DFT (r2SCAN) predicts that the triclinic BaY2Si2O7F2 (010) surface in P-1, triclinic (top layer F, then O, from the bulk band edges) has an EA of 0.70 eV.
DFT (r2SCAN) gives the monoclinic SrGa2Si2O8 (010) surface in P2_1/c, monoclinic (top layer O (out of 3 O), then GaSiO2, 2 O (out of 3 O) and O, from the bulk band edges) an EA of 3.44 eV.
DFT (r2SCAN) predicts that the (112) surface of MgBeSn2P4 in I-4 (ending in 2 P (out of 3 P) over MgBeSn2, from the bulk band edges) has an EA of 4.26 eV.
DFT (r2SCAN) gives the triclinic Yb2(C2O4)(HPO3)2·4H2O (010) surface in P-1, triclinic (top layer H, then O, O, H, H and P, from the bulk band edges) an EA of 6.39 eV.